Computed values

optB88-vdW//rev-vdW-DF2 run on AlH₃/Mo(110) (remark: the same calculation in rev-vdW-DF2 missed its lab check; some starts fell apart, so it may be short-lived) finished: adsorption energy (negative if bound) = -3.09 eV, formation energy (against Al(s) and H2(g)) = -1.88 eV
RPA@PBEsol//r2SCAN+rVV10 run on H2O adsorbed on a free monolayer of MoS2, with one top S in 16 missing, coverage 0.72 per nm², intact (remark: not checked against measurements) finished: adsorption energy (negative if bound) = -0.13 eV
optB88-vdW//rev-vdW-DF2 run on Al(CH3CH(CH2)CH3)3 adsorbed on Al/Ni-terminated NiAl(110) precovered with 12.2 Al per nm², 1.64 nm² cell (remark: the same calculation in rev-vdW-DF2 missed its lab check on clean surfaces) finished: adsorption energy (negative if bound) = -1.28 eV
RPBE//rev-vdW-DF2 run on CH₂CHCH₂-precovered (6.3 nm⁻²), Si-terminated CoSi₂(111) with adsorbed SiH₂Cl₂, 1.12 nm² cell (remark: the same calculation in rev-vdW-DF2 missed its lab check on clean surfaces; the surface itself rearranges; the search may have missed a lower arrangement of the layer) finished: adsorption energy (negative if bound) = 0.17 eV, change in adsorption energy from the clean surface (positive if weaker) = -0.02 eV
r2SCAN+rVV10//rev-vdW-DF2 run on CH₃CHCH₂/NbSi₂(101̄2) (Si-terminated) (remark: the same calculation in rev-vdW-DF2 missed its lab check) finished: adsorption energy (negative if bound) = -1.27 eV, formation energy (against CH4(g) and H2(g)) = 1.90 eV
ωB97M-V//r2SCAN+rVV10 run on HfCp(NMe2)3 adsorbed on α-cristobalite SiO2(101) with 2.4 OSiMe3 and 2.4 OH per nm², coverage 0.61 per nm², intact (remark: not checked against measurements; distant slab atoms move, so it may depend on the cell's size; one of several forms of this termination) finished: adsorption energy (negative if bound) = -0.90 eV
r2SCAN+rVV10 run on Si(nPr)Cl3 adsorbed on hydroxylated monoclinic HfO2(-111), with 2.3 terminal OH and 2.3 bridging OH per nm², coverage 0.76 per nm², intact (remark: not checked against measurements; at best metastable, as a reacted form is lower in r2SCAN+rVV10) finished: adsorption energy (negative if bound) = -1.42 eV
RPBE-D3//r2SCAN+rVV10 run on N2O adsorbed on fluorinated wurtzite ZnO(10-10), with 11.9 F per nm², coverage 0.75 per nm², intact (remark: not checked against measurements; the surface is metastable, as it has a lower form) finished: adsorption energy (negative if bound) = -0.19 eV